DFT results

monoclinic ScHf₂ZrN₄ [P2/m], neutral Hf_Sc center, 32-atom cell, from the pure elements by HSE06 (remark: doubtful: it includes the strain energy of another functional's geometry) → formation energy 0.89 eV
rhombohedral Sc₄Ni₂ZnGa [R3̄m], Pt_Ni center, 1 in 8 by HSE06 → energy of substitution -2.12 eV
BaRh2GaAs [I4mm], (100) surface, 8.4 Å film by BLYP → theoretical electronic band gap 0.00 eV
hexagonal Pd₆SnTe₂ (101̄0) surface [P6̄2m], 12.9 Å film by SevenNet-l3i5 (machine-learned potential) → surface energy γ 0.61 J/m2
orthorhombic Ti₂RuNiGe₂ [Pmn2₁] by PET-OMat-S (machine-learned potential) → softest optical mode frequency at q = 0 (negative if unstable) 80.70 cm-1
monoclinic Pd₃Pt₅Si₂Ge₆ [Pm], neutral Pd_Pt center (next to 5 Ge, 2 Pd, 2 Pt and 1 Si), 32-atom cell by HISS → density of states within about 0.4 eV of the Fermi energy 0.215 states/eV per atom
monoclinic PdAgF₄ [C2/c], Se_F center (2-fold site), 1 in 16 by PBEsol → density of states within about 0.4 eV of the Fermi energy 0.291 states/eV per atom
cubic NbCoNiAl (1 1 0) surface [F4̄3m], 4.2 Å film by PBEsol+SOC (remark: doubtful: it includes the strain energy of another functional's geometry) → surface energy γ 2.18 J/m2
monoclinic LaCu₃P₂ [C2/m] by r²SCAN → formation energy from the elements -0.70 eV atom⁻¹
trigonal In₃Ga₅Se₆S₂ [P3m1] by TASK → theoretical widest gap in the density of states around EF 1.508 eV, theoretical HOMO-LUMO energy gap ΔEHL 1.508 eV
Sc3InS6 [R3], As substituting for S (site 2 of 2), 1 in 24 by r²SCAN+D3(BJ) → total magnetic moment per cell 1 μB, maximum atom-resolved spin moment 0.446 μB
NiPdSi2 [P4mm] by PBEsol → density of states within about 0.4 eV of the Fermi energy 0.294 states/eV per atom, alloy formation enthalpy from the Pmmn parent compounds NiSi and PdSi 43.05 meV per atom
monoclinic Ca₂Pd₂AsP [Cm] by LDA → theoretical electronic band gap 0.00 eV
orthorhombic TcP₃ [Pnma] by vdW-DF3-opt1 (remark: doubtful: it includes the strain energy of another functional's geometry) → formation energy from the elements -0.49 eV atom⁻¹
tetragonal Zr₄Ru (1 0 1) surface [I4/m], 12.1 Å film by HSEsol → WF 3.19 eV
MgLa4Zn [P4/mmm], neutral Zn vacancy, 24-atom cell by r²SCAN → density of states within about 0.4 eV of the Fermi energy 1.210 states/eV per atom
tetragonal IrRh₂ (0 0 1) surface [I4₁/amd], 11.4 Å film by optB88-vdW (remark: doubtful: it includes the strain energy of another functional's geometry) → surface energy γ 3.06 J/m2
monoclinic La₃Ni₇Cu₂ (1 0 0) surface [C2/m], 4.1 Å film by PBEsol → surface energy γ 1.46 J/m2
monoclinic La₂Ag₂Al₃ [C2/m], Pb_Al center (5-fold site), 1 in 12 by PBEsol → density of states within about 0.4 eV of the Fermi energy 0.628 states/eV per atom
Sc2ZrIn [I4/mmm], (100) surface, 13.1 Å film by PBEsol → density of states within about 0.2 eV of the Fermi energy 1.511 states/eV per atom
monoclinic MgCd₂Se₃ [Cc] by HSE06 → electron effective mass 0.15 m0
MnWN2 [P63/mmc], Mo substituting for W, 1 in 8 by HSEsol → total magnetic moment per cell 39.26 μB, maximum atom-resolved spin moment 4.053 μB
monoclinic Y₂PbTe₄ (0 0 1) surface [C2/m], 6.8 Å film by LDA → valence band maximum below the vacuum level 5.65 eV
HfTi4Te10 [P-3m1], Se substituting for Te (site 5 of 5), 1 in 30 by r²SCAN+D3(BJ) → energy of substitution -0.62 eV
rhombohedral BaZnAl₂ [R3̄m] by AM05 (remark: doubtful: it includes the strain energy of another functional's geometry) → formation energy from the elements -0.12 eV atom⁻¹
Mo3Se3I [R-3] by BEEF-vdW → density of states within about 0.4 eV of the Fermi energy 0.508 states/eV per atom
Sc2Cr2CSi2 [C2/m], (100) surface, 4.2 Å film by vdW-DF-cx → density of states within about 0.2 eV of the Fermi energy 0.745 states/eV per atom, spin polarization near the Fermi level 24.67 %, maximum atom-resolved spin moment 2.980 μB
Mg3Au2Ag2 [R-3m], (10-11) surface, 11.7 Å film by TASK → density of states within about 0.2 eV of the Fermi energy 0.304 states/eV per atom
tetragonal Y₂CoNi₃Ga₄ [P4̄m2] by LDA → density of states within about 0.4 eV of the Fermi energy 0.710 states/eV per atom
Ca4Mg2Pd5AuAs8 [P-42m], far pair by TM → density of states within about 0.4 eV of the Fermi energy 0.351 states/eV per atom
tetragonal Pd₉ZnBi₂ [P4/mmm] by r²SCAN → formation energy from the elements -0.29 eV atom⁻¹
tetragonal CaAg₂Ge₂ [I4/mmm] by r²SCAN → density of states within about 0.2 eV of the Fermi energy 0.283 states/eV per atom